We ran PET-OMat-S (machine-learned potential) on FeSeTe (space group No. 31) and found that its shear modulus (VRH average) is 74.39 GPa and its VRH Young's modulus is 183.3 GPa.

We ran MACE-MPA-0 (machine-learned potential) on CdMg₂O₄Zn (space group No. 12) and found that its shear modulus (VRH average) is 65.91 GPa, its VRH Young's modulus is 171.2 GPa and its Hill-averaged Poisson ratio is 0.299.

We ran PET-MAD-S 1.6 (machine-learned potential) on Hf₂SiSn (space group No. 11) and found that its shear modulus (VRH average) is 60.73 GPa, its VRH Young's modulus is 155.0 GPa, its Hill-averaged Poisson ratio is 0.276, its v_L (polycrystal) is 4.301 km/s, its polycrystalline shear wave velocity is 2.393 km/s and its elastic-constant Debye temperature T_D is 293.7 K.

When AgCu₄Ni (space group No. 8) is calculated with EAM (force field) (remark: doubtful: it relaxed to a cell whose proportions differ from the given one's by over 8%), the shear modulus (VRH average) is 20.10 GPa, the VRH Young's modulus is 56.06 GPa, the Hill-averaged Poisson ratio is 0.395, the v_L (polycrystal) is 3.579 km/s, the polycrystalline shear wave velocity is 1.493 km/s and the elastic-constant Debye temperature T_D is 214.3 K.

We ran PET-OMat-S (machine-learned potential) on Al₃GaIn₂P₆ (space group No. 8) and found that its shear modulus (VRH average) is 39.85 GPa, its VRH Young's modulus is 101.0 GPa, its highest Γ-point phonon frequency of the simulation cell is 408.8 1/cm, its alloy formation enthalpy from the R3m parent compounds GaAlP₂ and InAlP₂ is -1.760 meV per atom, its Hill-averaged Poisson ratio is 0.267 and its empirical-model Hv is 6.017 GPa.

When AlN₃Sc₂ (space group No. 15) is calculated with PET-OMat-S (machine-learned potential), the shear modulus (VRH average) is 148.4 GPa, the VRH Young's modulus is 359.7 GPa, the Hill-averaged Poisson ratio is 0.212, the v_L (polycrystal) is 9.899 km/s, the polycrystalline shear wave velocity is 5.985 km/s and the elastic-constant Debye temperature T_D is 896.2 K.

When Ag₄O₄W (space group No. 139) is calculated with PET-OMat-S (machine-learned potential), the shear modulus (VRH average) is 12.97 GPa, the VRH Young's modulus is 37.21 GPa, the C11 is 140.9 GPa, the C12 is 104.5 GPa, the C13 is 69.16 GPa and the C33 is 111.8 GPa.

When Co₆NiPtSi₈ (space group No. 146) is calculated with GFN1-xTB (tight binding), the shear modulus (VRH average) is 55.15 GPa, the VRH Young's modulus is 147.9 GPa, the C11 is 236.1 GPa, the C12 is 126.4 GPa, the C13 is 122.1 GPa and the C33 is 192.3 GPa.

When Ba3SrBiSb (space group Imm2) is calculated with SevenNet-0 (machine-learned potential), the shear modulus (VRH average) is 9.28 GPa, the VRH Young's modulus is 24.39 GPa, the highest Γ-point phonon frequency of the simulation cell is 87.00 1/cm and the alloy formation enthalpy from the I4mm parent compounds Ba₄BiSb and Sr₄BiSb is -17.23 meV per atom.

We ran PET-OMAD-S+D3(BJ) (machine-learned potential) on AlAs₂In₄P₃ (space group No. 160) and found that its shear modulus (VRH average) is 29.51 GPa, its VRH Young's modulus is 77.27 GPa, its C11 is 113.7 GPa, its C12 is 47.20 GPa, its C13 is 40.72 GPa and its C33 is 123.4 GPa.

We ran PET-OMat-S (machine-learned potential) on WN2 (space group P-6m2) and found that its shear modulus (VRH average) is 214.8 GPa, its VRH Young's modulus is 533.8 GPa, its Hill-averaged Poisson ratio is 0.243, its v_L (polycrystal) is 7.237 km/s, its polycrystalline shear wave velocity is 4.218 km/s and its elastic-constant Debye temperature T_D is 652.8 K.

We ran PET-MAD-S 1.6 (machine-learned potential) on Cs4RbF5 (space group C2/m) and found that its shear modulus (VRH average) is 11.58 GPa, its VRH Young's modulus is 30.01 GPa, its Hill-averaged Poisson ratio is 0.295, its v_L (polycrystal) is 2.972 km/s, its polycrystalline shear wave velocity is 1.602 km/s and its elastic-constant Debye temperature T_D is 179.3 K.

When PdSi₄TiZr₂ (space group No. 6) is calculated with PET-OMAD-S (machine-learned potential), the shear modulus (VRH average) is 61.31 GPa, the VRH Young's modulus is 159.9 GPa and the Hill-averaged Poisson ratio is 0.304.

We ran SevenNet-0 (machine-learned potential) on Mn₂NiZn (space group No. 123) and found that its shear modulus (VRH average) is 49.39 GPa, its VRH Young's modulus is 130.9 GPa, its C11 is 200.6 GPa, its C12 is 136.7 GPa, its C13 is 78.33 GPa and its C33 is 162.9 GPa.

We ran SevenNet-l3i5 (machine-learned potential) on MgSe₂Zn (space group No. 186) and found that its shear modulus (VRH average) is 16.99 GPa, its VRH Young's modulus is 45.60 GPa, its C11 is 71.29 GPa, its C12 is 38.82 GPa, its C13 is 31.91 GPa and its C33 is 86.37 GPa.

We ran PET-MAD-S 1.6+D3(BJ) (machine-learned potential) on AlB₃N₂P₂ (space group No. 11) and found that its shear modulus (VRH average) is 30.73 GPa, its VRH Young's modulus is 77.08 GPa, its highest Γ-point phonon frequency of the simulation cell is 1201 1/cm and its Hill-averaged Poisson ratio is 0.254.

We ran PET-MAD-S 1.6 (machine-learned potential) on Ir3Te5Se (space group Cm) and found that its shear modulus (VRH average) is 47.09 GPa, its VRH Young's modulus is 120.1 GPa, its highest Γ-point phonon frequency of the simulation cell is 218.9 1/cm, its alloy formation enthalpy from the C2/m parent compounds IrTe₂ and IrSe₂ is -7.323 meV per atom, its Hill-averaged Poisson ratio is 0.275 and its v_L (polycrystal) is 3.869 km/s.

We ran PBE on Pb₄S₂SeTe (space group No. 10) and found that its shear modulus (VRH average) is 26.96 GPa, its VRH Young's modulus is 67.88 GPa, its Hill-averaged Poisson ratio is 0.259, its v_L (polycrystal) is 3.292 km/s, its polycrystalline shear wave velocity is 1.877 km/s and its elastic-constant Debye temperature T_D is 200.3 K.

When Ge₃Si₅ (space group No. 6) is calculated with PBE, the shear modulus (VRH average) is 57.81 GPa and the VRH Young's modulus is 139.1 GPa.

When HgTe₂Zn (space group No. 115) is calculated with PET-OMat-S (machine-learned potential), the shear modulus (VRH average) is 17.09 GPa, the VRH Young's modulus is 44.42 GPa, the C11 is 63.69 GPa, the C12 is 16.92 GPa, the C13 is 30.41 GPa and the C33 is 50.20 GPa.

When S₃TaTeW (space group No. 156) is calculated with optB88-vdW, the shear modulus (VRH average) is 31.38 GPa, the VRH Young's modulus is 79.19 GPa, the C11 is 188.8 GPa, the C12 is 50.55 GPa, the C13 is 12.77 GPa and the C33 is 59.68 GPa.

When Cd4TeS3 (space group Pm-3m) is calculated with PET-OMat-S (machine-learned potential), the shear modulus (VRH average) is 29.31 GPa, the VRH Young's modulus is 75.79 GPa, the highest Γ-point phonon frequency of the simulation cell is 186.9 1/cm, the Hill-averaged Poisson ratio is 0.293, the v_L (polycrystal) is 4.064 km/s and the polycrystalline shear wave velocity is 2.200 km/s.

We ran CHGNet 0.3.0 (machine-learned potential) on Mn₂O₇V₂ (space group No. 12) and found that its shear modulus (VRH average) is 18.40 GPa, its VRH Young's modulus is 50.96 GPa, its Hill-averaged Poisson ratio is 0.385, its v_L (polycrystal) is 5.175 km/s, its polycrystalline shear wave velocity is 2.240 km/s and its elastic-constant Debye temperature T_D is 317.8 K.

We ran PET-OMAD-S (machine-learned potential) on C₃NbTa₂ (space group No. 12) and found that its shear modulus (VRH average) is 149.7 GPa, its VRH Young's modulus is 384.7 GPa, its Hill-averaged Poisson ratio is 0.284, its v_L (polycrystal) is 6.338 km/s, its polycrystalline shear wave velocity is 3.478 km/s and its elastic-constant Debye temperature T_D is 519.5 K.

When CdMg₅SSe₂Te₃ (space group No. 8) is calculated with PET-OMAD-S (machine-learned potential), the shear modulus (VRH average) is 12.17 GPa, the VRH Young's modulus is 33.21 GPa, the highest Γ-point phonon frequency of the simulation cell is 317.9 1/cm and the alloy formation enthalpy from the Cm parent compounds Cd₆SSe₂Te₃ and Mg₆SSe₂Te₃ is 21.28 meV per atom.

We ran PBE on Ga₂InSb₃ (space group No. 8) (remark: doubtful: it relaxed to a cell whose proportions differ from the given one's by over 8%) and found that its shear modulus (VRH average) is 24.43 GPa, its VRH Young's modulus is 61.34 GPa, its Hill-averaged Poisson ratio is 0.255, its empirical-model Hv is 3.689 GPa, its v_L (polycrystal) is 3.730 km/s and its polycrystalline shear wave velocity is 2.138 km/s.

We ran MACE-MPA-0 (machine-learned potential) on O₈Sn₃Ti (space group No. 21) and found that its shear modulus (VRH average) is 49.76 GPa, its VRH Young's modulus is 133.6 GPa, its alloy formation enthalpy from the I41/amd parent compounds SnO₂ and TiO₂ is 14.59 meV per atom, its Hill-averaged Poisson ratio is 0.343, its v_L (polycrystal) is 6.178 km/s and its polycrystalline shear wave velocity is 3.023 km/s.

When CsRbCd2Br6 (space group Fm-3m) is calculated with AM05, the shear modulus (VRH average) is 11.93 GPa, the VRH Young's modulus is 30.86 GPa, the highest Γ-point phonon frequency of the simulation cell is 173.4 1/cm, the Hill-averaged Poisson ratio is 0.293, the v_L (polycrystal) is 3.016 km/s and the polycrystalline shear wave velocity is 1.631 km/s.

When Cd₃Se₃TeZn (space group No. 160) is calculated with PET-OMAD-S (machine-learned potential), the shear modulus (VRH average) is 17.14 GPa, the VRH Young's modulus is 46.19 GPa, the highest Γ-point phonon frequency of the simulation cell is 189.4 1/cm, the alloy formation enthalpy from the P4̄3m parent compounds Cd₃ZnTe₄ and Cd₃ZnSe₄ is 12.11 meV per atom, the Hill-averaged Poisson ratio is 0.347 and the v_L (polycrystal) is 3.592 km/s.

When TiSiC2 (space group P3m1) is calculated with PET-MAD-S 1.6 (machine-learned potential), the shear modulus (VRH average) is 97.65 GPa, the VRH Young's modulus is 249.7 GPa, the C11 is 354.4 GPa, the C12 is 128.9 GPa, the C13 is 125.6 GPa and the C33 is 246.4 GPa.

We ran MACE-MPA-0 (machine-learned potential) on N₂ScY (space group No. 12) and found that its shear modulus (VRH average) is 141.0 GPa and its VRH Young's modulus is 336.6 GPa.

We ran PBE on Ge₇Si₅ (space group No. 8) and found that its shear modulus (VRH average) is 53.59 GPa, its VRH Young's modulus is 128.9 GPa, its Hill-averaged Poisson ratio is 0.203 and its empirical-model Hv is 8.093 GPa.